| Formula | Case | Method | Remark | ¹¹⁵In NQCC (C_Q) [MHz] | Quadrupole asymmetry parameter η |
|---|---|---|---|---|---|
| InGaZnO4 in the amorphous phase | In atom (bonded to 5 O; to 6 O without the defect; 3.88 Å from the defect) at interstitial H (charge -1; as H on metal; nearest metals Zn at 1.7 Å, Ga at 1.7 Å, Ga at 3.1 Å, In at 3.4 Å and In at 3.4 Å) | DFT-r2SCAN | such values missed their lab check, which had only other elements; a learned potential made the glass; usually not the lowest form at this charge; includes a lasting rearrangement of the glass | -322 | 0.78 |